Computed values

LDA+U+SOC run on LaAuOS [Cmme] finished: calculated Eg^dir = 0.776 eV
PBEsol run on ordered InP0.5As0.5 [Pm], +1% biaxial strain in the (100) plane finished: atomic volume = 27.1 Å³ per atom
PET-OMat-S (machine-learned potential) run on La2PdNiSb2 [P-6m2] finished: atomic volume = 24.8 Å³ per atom
PET-MAD-S 1.6 (machine-learned potential) run on Ag5SbTe4 [C2/m] finished: softest optical mode frequency at q = 0 (negative if unstable) = -41.91 cm-1
HSE06+D3 run on CI3F3Si [C2/m] (remark: doubtful) finished: harmonic average of the effective mass of holes over crystal directions = 1.689 m_0
PET-OMat-S (machine-learned potential) run on TiV2Cu [P4mm] finished: elastic tensor component C44 = 39.15 GPa, νH = 0.364, polycrystalline P-wave velocity = 5.487 km s⁻¹, transverse acoustic velocity vT in polycrystalline form = 2.540 km s⁻¹, Debye temperature derived from elastic moduli = 353.5 K
MACE-MPA-0 (machine-learned potential) run on ZrRuCuAl [F-43m] finished: polycrystalline P-wave velocity = 5.202 km s⁻¹, transverse acoustic velocity vT in polycrystalline form = 2.047 km s⁻¹, Debye temperature derived from elastic moduli = 276.6 K
HSE06 run on ordered MgSe0.125Te0.875 [Pmm2], +3% uniaxial strain along [010] finished: calculated band gap Eg = 2.96 eV